Computed values

| crystal | space group | functional | DOS effective mass of electrons mde [m_0] | valence-band DOS effective mass [m_0] | smallest splitting between the lowest and next conduction bands near the conduction band minimum [eV] | smallest principal value of the conduction-band effective mass tensor [m_0] | maximum directional electron effective mass [m_0] | splitting between the spin-up and spin-down conduction band minima [eV] |
|---|---|---|---|---|---|---|---|---|
| AsCaNaO4 | Cmcm | r2SCAN+rVV10 | 0.46 | 6.06 | 2.20 | 0.45 | 0.48 | 0.00 |